First-principles data

Within r2SCAN, tetragonal Yb4P2O [No. 139] is found to have a mean electron mass of 0.23 electron masses. Sn5Ge3O8 [P4mm] (+0.75% biaxial strain in the (001) plane) was studied in r2SCAN+rVV10, where its strain normal to the (001) plane equals -0.551 %. rhombohedral Ge3Si3N8 [No. 146] (uniaxial strain ∥ [0001]: -1.5%) was studied in PBEsol, where its mean electron mass equals 0.37 electron masses. Within HSE06, trigonal In2AlN2As [No. 156] (remark: doubtful: it includes the strain energy of another functional's geometry) is found to have an energy of formation of -0.18 eV per atom. monoclinic Ga5AlP4As2 [No. 8] was studied in PBEsol, where its hole mass (harmonic mean over directions) equals 0.196 m_e. rhombohedral RbCd4P2As [No. 166] was studied in HSE06, where its theoretical band gap equals 0.53 eV. tetragonal yttrium cobalt nickel silicide (Y2CoNi4Si3) [No. 115] (under 6 GPa) was studied in r2SCAN, where its volume equals 14.2 Å³ per atom. tetragonal potassium nickel chloride (K2NiCl4) [No. 139] was studied in PBEsol (remark: doubtful), where its volume equals 24.0 Å³ per atom. wolframite-type ZnWO4 was studied in HSE06, where its theoretical smallest direct gap equals 4.355 eV. ScInSe2 [R-3m] (on the lattice of DyInSe2) was studied in HSE06, where its theoretical smallest direct gap equals 1.453 eV. tetragonal calcium aluminum sulfide (CaAl2S4) [No. 87] was studied in HSE06, where its mean electron mass equals 0.33 electron masses. Within SG4, tetragonal intermetallic Y2Cu2In [No. 127] (uniaxial strain ∥ [110]: +2.4%) (remark: doubtful) is found to have an energy relative to the unstrained cell of 2.790 meV/atom.